Computed values

Crystal & Symmetry & Case & Functional & Remark & Result \\
\hline
Ga$_{2}$AlAs$_{3}$ & Imm2, No. 44 & - & GLLB-SC & - & orientationally averaged effective hole mass (harmonic average) 0.169 m0 \\
SrTiO$_{3}$ & Pm-3m, No. 221 & on the lattice of SrZrO3 & DFT (PBEsol) & doubtful & orientationally averaged effective hole mass (harmonic average) 1.288 m0 \\
Li$_{2}$CaGeO$_{4}$ & I-42m, No. 121 & -0.5% biaxial strain in the (001) plane & r²SCAN+rVV10 & - & orientationally averaged effective hole mass (harmonic average) 2.232 m0; strain energy per atom 0.335 meV/atom; mean in-plane stress σ$_{∥}$ (positive = tensile) -1.018 GPa \\
AuGaBr$_{4}$ & C2/m, No. 12 & - & PBE+D3(BJ) & doubtful & orientationally averaged effective hole mass (harmonic average) 2.701 m0 \\